Calculated properties

CuAu-ordered GaAlAs2 (P-4m2), Y on Ga's site, an ordered alloy by r²SCAN with HSE06 band edges => only stable charge 0.00 e
freestanding (111)-oriented film of R3-phase HfO2 (8 cation layers thick), bare slab, face polarity assigned from the unrelaxed cut, indices in the 5.1 × 5.1 × 5.1 Å basis by r²SCAN+rVV10 (remark: not checked against measurements; the film left that phase as it relaxed, and what it became depends on the search) => mean cation Bader charge in cation layer 7 (counted from the polarization's positive face) 2.66 e, mean cation Bader charge in cation layer 8 (counted from the polarization's positive face) 2.64 e
metal–ligand bond scission in the adsorbed Ru(acac)3 precursor giving surface-bound Ru(acac)2 and acac species on Ru(0001), acac: acetylacetonate by harmonic transition-state theory on RPBE//rev-vdW-DF2 (remark: DFT didn't follow the whole path) => log10 of the backward rate constant in s⁻¹ (300 °C, per site at unit coverages) 5.6, log10 of the reaction probability per collision from the gas (300 °C) -21.9
amorphous Ga2O3 (a-Ga2O3), O atom (neighbours Ga at 1.78 Å (which has 4 O), Ga at 1.78 Å (3 O); 3.3 Å from the defect) at an O vacancy (charge +1; the missing O was bonded to 4 Ga; nearest metals Ga at 1.7 Å, Ga at 2.1 Å, Ga at 2.2 Å, Ga at 2.3 Å and Ga at 3.3 Å) by LAK on r²SCAN geometries (remark: not checked against measurements; a learned potential made the glass; this form is never the stable one in HSE06) => isotropic ¹⁷O hyperfine coupling -30.3 MHz, principal ¹⁷O hyperfine value (smallest in size) -19.2 MHz, principal ¹⁷O hyperfine value (middle in size) -20.0 MHz, principal ¹⁷O hyperfine value (largest in size) -51.8 MHz
an adlayer of vtms on Cu(111), 1.41 nm² cell, vtms: vinyltrimethylsilane, SiC5H12 by optB88-vdW//rev-vdW-DF2 (remark: not checked against measurements) => mean adsorption energy per adsorbate (negative if bound) (0.7 per nm²) -0.70 eV, mean adsorption energy per adsorbate (negative if bound) (1.4 per nm²) -0.73 eV, mean adsorption energy per adsorbate (negative if bound) (2.1 per nm²) -0.76 eV
Zr5NiSb3 (P63/mcm), DFT-r2SCAN optimised crystal structure by DFT-HSE06 => ballistic conductance per area (across the (0001) plane) 0.584 ×10¹⁵ S/m², ballistic conductance per area (across the (10-10) plane) 0.262 ×10¹⁵ S/m², ballistic conductance per area (across the (11-20) plane) 0.264 ×10¹⁵ S/m², ballistic conductance per area (across the (10-11) plane) 0.497 ×10¹⁵ S/m²
zinc-blende GaAs (F-43m), interstitial P, charge +1 by DFT-HSE06 (remark: from a small supercell, whose images affect the defect strongly) => on-site force constant of P (softest direction) 7.5 eV/Å², on-site force constant of P (intermediate direction) 13.7 eV/Å², on-site force constant of P (stiffest direction) 15.0 eV/Å²
NiAl (Pm-3m), O bound to the Ni vacancy, O coordination: 4 Al + 1 Ni by DFT-r2SCAN => vibrational energy ħω of O in the fixed host (lowest of three modes) 41 meV, vibrational energy ħω of O in the fixed host (middle of three modes) 41 meV, vibrational energy ħω of O in the fixed host (highest of three modes) 48 meV
reaction MoCp(CO)2* → MoCp(CO)* + CO* on Mo(111) by harmonic transition-state theory on optB88-vdW//rev-vdW-DF2 (remark: the same calculation in rev-vdW-DF2 missed its lab check on barriers; the saddle has no imaginary mode on a rigid slab) => log10 of the forward rate constant in s⁻¹ (200 °C) 10.7, log10 of the forward rate constant in s⁻¹ (300 °C) 11.3, log10 of the forward rate constant in s⁻¹ (400 °C) 11.6, log10 of the backward rate constant in s⁻¹ (300 °C, per site at unit coverages) 8.7
the aqueous cleavage of the Si-O bond of Si(OSiH3)(OH)2-OSiH3 (a cluster model of SiO2) by NH2OH (by its O), 3 further explicit waters, etchant at 1 mol/L, associative path by ωB97M-V/SMD//B3LYP-D4 (remark: this method missed its lab check; the change with temperature is unreliable) => Gibbs energy barrier at 80 °C (largest rise from the reactants or any minimum reached first) 104.2 kJ/mol, log10 of the Eyring rate per bond in s⁻¹ (80 °C, 1 mol/L of etchant) -2.5
amorphous indium gallium oxide with an atomic In:Ga ratio of 2:1, Ga atom (bonded to 4 O; to 5 O without the defect; 2.11 Å from the defect) at an O vacancy holding two H (charge +2; as one H on metal and a hydroxyl; the missing O was bonded to 3 In and 1 Ga; nearest metals In at 2.1 Å, Ga at 2.1 Å, In at 2.4 Å, In at 2.6 Å and In at 3.3 Å) by HSE06 on r²SCAN geometries (remark: such values missed their lab check; a learned potential made the glass) => quadrupole coupling C_Q of ⁷¹Ga 23.2 MHz
the gas-phase dissociative electron attachment e⁻ + GeCl3Br → GeCl3⁻ + Br by B2GP-PLYP-D3(BJ)//ωB97X-D3(BJ) (remark: not checked against measurements) => thermochemical threshold energy at 0 K -0.61 eV
polar orthorhombic (Pca21) HfO2 with Ca on 6.25% of the cation sites and compensating vacancies on 3.12% of the O sites, stress-free, one quasi-random Hf30Ca2O62 cell by DFT-HSE06 (remark: not checked against measurements) => lattice constant a 5.256 Å, lattice constant b 5.039 Å, lattice constant c 5.102 Å
gaseous In(OiPr)2⁺, singlet, cation of: diisopropoxoindium by ωB97X-D3(BJ) (remark: the ion is at best metastable) => In-O distance (center to ligand) 1.902 Å, O-In-O angle 175 degrees
amorphous Ga-Zn oxide (Ga:Zn = 2:1), Ga atom (neighbours O at 1.84, 1.85, 1.88 and 1.94 Å; nearest metal Ga at 2.75 Å; 2.06 Å from the defect) at an O vacancy (charge +1; the missing O was bonded to 3 Ga; nearest metals Ga at 1.9 Å, Ga at 2.1 Å, Ga at 2.4 Å, Ga at 2.8 Å and Zn at 3.1 Å) by HSE06 on r²SCAN geometries (remark: a learned potential made the glass; this form is never the stable one in HSE06) => net s spin on the atom (in its PAW sphere) 0.008 electrons, net p spin on the atom (in its PAW sphere) 0.015 electrons, net d spin on the atom (in its PAW sphere) 0.011 electrons
amorphous multicomponent oxide with In, Ga and Zn cations in a mole ratio of 1:1:4, O atom (neighbours Zn at 1.93 Å (which has 2 O), Zn at 2.05 Å (4 O), In at 2.14 Å (5 O), In at 2.15 Å (5 O); 3.14 Å from the defect) at an O vacancy (charge 0; the missing O was bonded to 1 In and 3 Zn; nearest metals Zn at 1.5 Å, Zn at 1.7 Å, Zn at 1.8 Å, In at 2.3 Å and Zn at 3.3 Å) by HSE06 ΔSCF on r²SCAN geometries (remark: not checked against measurements; a learned potential made the glass) => core-level O 1s binding-energy shift (relative to its element's mean in the defect-free film) 0.08 eV
single gas-phase pair of neutral B and Cu atoms, lowest-energy state found, zero impact parameter, as a function of c.m. collision energy by scalar-relativistic MP2 (remark: not checked against measurements) => distance of closest approach (at 1 eV) 1.347 Å, distance of closest approach (at 3 eV) 1.272 Å, distance of closest approach (at 10 eV) 1.116 Å, distance of closest approach (at 30 eV) 0.910 Å, distance of closest approach (at 100 eV) 0.689 Å, distance of closest approach (at 300 eV) 0.509 Å
wurtzite AlN:Zr with 18.8% cation-site substitution and 6.25% of cation sites vacant for charge compensation, 0 GPa, one Al36Zr9N48 quasirandom supercell, spatially uniform +P to −P switching through P6_3/mmc by DFT (LDA) (remark: not checked against measurements) => switching barrier 76.1 meV per formula unit, energy of the reversed state relative to the start, with the dopants left in place 7.2 meV per formula unit, spontaneous polarization (half the charge switched along c) 108.3 μC/cm²
single gas-phase pair of neutral He and Tc atoms, lowest electronic state located, positive if the negative end points away from Tc by scalar-relativistic r²SCAN => dipole moment (0.7 Å apart) 1.13 D, dipole moment (0.8 Å apart) 1.12 D, dipole moment (0.9 Å apart) 1.07 D, dipole moment (1 Å apart) 1.00 D, dipole moment (1.1 Å apart) 0.91 D, dipole moment (1.2 Å apart) 0.81 D
fluorinated wz-ZnO(10-10), 11.9 F nm⁻², reaction Zn(HCOO)* + F* → Zn vacancy + ZnF(HCOO)(g) at a top Zn atom (originally bonded to 4 F and 1 O), surface unit cell of 1.34 nm² by RPBE//r²SCAN+rVV10 (remark: not checked against measurements; the surface is metastable, as it has a lower form) => desorption energy of the etch product 0.97 eV
reaction 1/2 [CoCl2]2(g) + 6 SiHCl3(g) → CoSi(s) + 5 SiCl4(g) + 3 H2(g) by r²SCAN+rVV10//rev-vdW-DF2 (remark: this method missed its lab check, putting depositions too far uphill) => electronic reaction energy -2.79 eV, reaction free energy with each gas at 1 bar (200 °C) -2.98 eV, reaction free energy with each gas at 1 bar (300 °C) -3.00 eV, reaction free energy with each gas at 1 bar (400 °C) -3.02 eV
(100) face of Cu2O with 5.6 bridging OH groups per square nanometer, as a model of natively oxidized copper, against amorphous SiO2 with 4.1 OH groups per square nanometer, initial uptake of tetrakis(dimethylamido)titanium with no inhibitor, precursor pressure at the surface 10 Pa by transition-state theory on rev-vdW-DF2//r²SCAN+rVV10 (no better than guessing on published processes) (remark: this method missed its lab check on sticking probabilities; first steps on ideal surfaces, not a film's selectivity; one patch of a glass that a learned potential made; the slab has a lower form; this approach missed its lab check on selectivity; uptake on SiO2 may be too high) => log10 of the uptake rate on oxidised Cu over that on SiO2 (150 °C) -0.8, log10 of the uptake rate on oxidised Cu over that on SiO2 (250 °C) -1.7, log10 of the uptake rate on oxidised Cu over that on SiO2 (350 °C) -1.3
O interstitial in an amorphous In-Zn mixed oxide (In:Zn = 5:1 by moles of metal), site geometry at q = 0: peroxide, O(1)–In 2.11, 2.27 Å, O(2)–Zn 2.15 Å, O(2)–In 2.23, 2.23 Å by DD-PBE0 (remark: a learned potential made the glass; not checked against measurements, and a related check on crystals missed; a single hole may be bound too weakly; one site in one model) => effective correlation energy U -1.42 eV
the reaction PF2* → PF* + F* on Al/Rh-terminated RhAl(110) by harmonic transition-state theory on r²SCAN+rVV10//rev-vdW-DF2 (remark: the same calculation in rev-vdW-DF2 missed its lab check on barriers; the saddle has no imaginary mode on a rigid slab) => log10 of the forward rate constant in s⁻¹ (200 °C) 9.0, log10 of the forward rate constant in s⁻¹ (300 °C) 9.7, log10 of the forward rate constant in s⁻¹ (400 °C) 10.2, log10 of the backward rate constant in s⁻¹ (300 °C, per site at unit coverages) 10.6
short-circuited Mo(110)/Pca2_1-Hf0.5Zr0.5O2(001)/Mo(110) heterostructure, 8 cation planes thick, ordered alloy, bcc Mo strained to fit the film, abrupt single-domain model, polarization counted from cubic fluorite, with Ta in place of all the outermost cations and 1/2 O added for each outermost cation at its top interface, polarized away from the top interface by RPBE on r²SCAN+rVV10 geometries (remark: not checked against measurements) => out-of-plane electric field in the film (negative if it opposes the polarization) -2.8 MV/cm
the gas-phase dissociative electron attachment e⁻ + AlH(SMe) → Al(SMe)⁻ + H by CCSD(T)//ωB97X-D3(BJ) (remark: not checked against measurements) => thermochemical threshold energy at 0 K 1.41 eV
CuAl2 (I4/mcm), 0.2 at.% excess Al by RPBE + transition-state theory with r²SCAN vibrations (remark: the same calculation in r2SCAN missed its lab check on diffusion in compounds; a lower path may exist) => Arrhenius activation energy at 300 °C of the net-transport (not tracer) diffusivity of Al (along c) 1.08 eV, log10 of the net-transport (not tracer) diffusivity of Al in cm²/s at 100 °C (along c) -19.5, log10 of the net-transport (not tracer) diffusivity of Al in cm²/s at 300 °C (along c) -14.3, log10 of the net-transport (not tracer) diffusivity of Al in cm²/s at 400 °C (along c) -12.9
phosphosilicate glass with one P to eight Si (modelled as Si32P4O74), reaction P-O + HCl → P-Cl + H-O of one molecule with one P-O bond, at one 1.58 Å bond picked for a low transition state, with the attacked P bonded to 4 O, and the leaving O to 1 P and 1 Si at an angle of 137° to the bond, at the transition state by r²SCAN+rVV10 (remark: the glass is a bond-switching model; other bonds change too; the highest of 2 saddles) => Bader charge of the attacked P 3.57 e, Bader charge of the leaving O -1.51 e, Bader charge of the molecule's Cl -0.61 e, Bader charge of the transferred H 0.67 e
TiN (Fm-3m), Pt migration by the vacancy mechanism, on N's site, paired with a vacancy of N by RPBE on r²SCAN geometries (remark: not checked against measurements) => solute-vacancy binding energy (positive if they attract) 0.05 eV
the gas-phase reaction Ti(vinyl)(OMe)3 → TiH(OMe)3 + C2H2 by transition-state theory on CCSD(T)//PBE0-D3(BJ) (remark: not checked against measurements) => log10 of the high-pressure rate constant in s⁻¹ (200 °C) -9.4, log10 of the high-pressure rate constant in s⁻¹ (300 °C) -5.4, log10 of the high-pressure rate constant in s⁻¹ (400 °C) -2.5
rutile cell of 8 TiO2 formula units in which tin replaces 1 of the titanium atoms, C2/m phase, (001) film, biaxial strain of 0% by r²SCAN+rVV10 (remark: not checked against measurements) => strain energy relative to the stress-free cell 0.0 meV per formula unit, mean in-plane stress (positive if tensile) 0.0 GPa
aqueous oxidation of the Si-Ge bond of SiH2(GeH3)-GeH3 (a cluster model of SiGe) by peracetic acid with HF, 1 mol dm⁻³ preassociated etchant, 3 further water molecules treated explicitly, oxidation in one elementary step by LC-ωPBE-D3(BJ)/SMD//B3LYP-D4 (remark: this method missed its lab check) => Gibbs energy of the reactant complex relative to the separated reactants (25 °C) 17.5 kJ/mol, Gibbs energy of the transition state relative to the separated reactants (Si-O forms, Ge-O forms, Si-Ge breaks, O-O breaks and 2 H transfers, 25 °C) 136.2 kJ/mol, Gibbs energy of the product complex relative to the separated reactants (25 °C) -406.0 kJ/mol